Task: estimate the HISS result for C at the O position complexed with La at the Hf position (CO–LaHf) in monoclinic hafnium dioxide (O site with 3 Hf ligands, mean bond length 2.08 Å, net spin moment 0 μB when the charge is +3 and 1 μB when it is +2) (remark: it has rearranged away from the named sites; the host also self-traps holes; such values missed their lab check).
Answer: vertical emission energy if radiative (hole capture at charge +2) 1.93 eV and vertical photoionization energy (hole release from charge +3) 5.01 eV

Task: estimate the r2SCAN result for Cu at the Y position (CuY) in cubic yttrium(III) oxide (Y site with 6 O ligands, mean bond length 2.28 Å, net spin moment 1 μB when the charge is +1 and 2 μB when it is 0, metastable geometry at charge 0) (remark: a lower electronic state was found; such energies were too low in their lab check).
Answer: vertical emission energy if radiative (electron capture at charge +1) 2.95 eV

Q: What does HISS give for Mo at the Ti position (MoTi) in rutile (titania) (spin state with total moment 2 μB for defect charge 0 and 3 μB for defect charge -1, metastable form of the defect at charge 0) (remark: depends on the cell's size; such values missed their lab check)?
A: The vertical emission energy if radiative (electron capture at charge 0) is 0.07 eV and the vertical photoionization energy (electron release from charge -1) is 1.82 eV.

Q: What does DD-r²SCAN give for vanadium at the Si position complexed with a C vacancy in 4H-silicon carbide (C_h plus Si_h, net spin 0 μB at charge -1, 1 μB at charge -2, metastable at charge -2) (remark: such values missed their lab check)?
A: The vertical emission energy if radiative (electron capture at charge -1) is 0.37 eV, the vertical photoionization energy (electron release from charge -2) is 0.99 eV, the vertical emission energy if radiative (hole capture at charge -2) is 2.51 eV and the vertical photoionization energy (hole release from charge -1) is 3.13 eV.

Q: What does HSE06 give for Fe on Hf's site in HfZrO4 [Pc] (net spin 5 μB at charge -1 and 4 μB at charge -2) (remark: the host also self-traps holes; such energies were too low in their lab check)?
A: The vertical emission energy if radiative (hole capture at charge -2) is 2.39 eV and the vertical photoionization energy (hole release from charge -1) is 4.35 eV.

Task: estimate the DD-r²SCAN result for Pt on Zr's site in monoclinic ZrO2 [P21/c] (net spin 2 μB at charge +2 and 1 μB at charge +1) (remark: the same atoms are lower as another defect; such values missed their lab check).
Answer: vertical emission energy if radiative (electron capture at charge +2) 4.55 eV

Task: estimate the DD-r²SCAN result for C on a lattice site complexed with interstitial Fe (C<sub>Si</sub>–Fe<sub>i</sub>) in diamond cubic silicon (spin state with total moment 3 μB for defect charge +1 and 2 μB for defect charge 0, metastable form of the defect at charge 0) (remark: the pair isn't bound at some charges; such values missed their lab check).
Answer: vertical emission energy if radiative (electron capture at charge +1) 0.20 eV, vertical photoionization energy (electron release from charge 0) 0.43 eV, vertical emission energy if radiative (hole capture at charge 0) 0.72 eV and vertical photoionization energy (hole release from charge +1) 0.95 eV

Q: What does HISS give for interstitial Pt in α-Al2O3 [R-3c] (net spin 1 μB at charge -1 and 0 μB at charge -2, in a metastable form at charge -1) (remark: one charge is never the lowest (negative U); such values missed their lab check)?
A: The vertical emission energy if radiative (electron capture at charge -1) is 1.71 eV, the vertical photoionization energy (electron release from charge -2) is 6.26 eV, the vertical emission energy if radiative (hole capture at charge -2) is 3.18 eV and the vertical photoionization energy (hole release from charge -1) is 7.74 eV.

Task: estimate the HSE06 result for Ni at the La position (NiLa) in hexagonal lanthanum(III) oxide [P-3m1, trigonal] (total magnetic moment 4 μB for q = +1 and 3 μB for q = 0) (remark: the same atoms are lower as another defect; such energies were too low in their lab check).
Answer: vertical emission energy if radiative (electron capture at charge +1) 3.38 eV